Calculated properties

MACE-MPA-0 (machine-learned potential) predicts that trigonal GdLuCu2Si2 (P-3m1) (1/1 SL) has a B_0 of 88 GPa.
DFT-PBEsol gives tetragonal Pd2AgHg (P4/mmm) a density of states within about 0.4 eV of the Fermi energy of 0.265 states/eV per atom.